Task: estimate the transition-state theory on PBEsol with r2SCAN+rVV10's prefactor result for a single adatom of Cu on Mo(110) with one quarter of its top-layer sites taken by Pt (remark: not checked against measurements; the added element's arrangement is assumed).
Answer: site-to-site jump frequency per path along the easiest direction at 25 °C 88000 s⁻¹, site-to-site jump frequency per path along the easiest direction at 100 °C 2.8e+06 s⁻¹, site-to-site jump frequency per path along the easiest direction at 250 °C 1.5e+08 s⁻¹ and site-to-site jump frequency per path along the easiest direction at 400 °C 1.3e+09 s⁻¹

Q: What does a collision-limit estimate on PBE0-D3(BJ) give for the gas-phase reaction MoCp2H2 → MoCp2H + H (remark: not checked against measurements)?
A: The log10(k∞,max/s⁻¹) at 200 °C is -12.6, the log10(k∞,max/s⁻¹) at 300 °C is -7.4 and the log10(k∞,max/s⁻¹) at 400 °C is -3.8.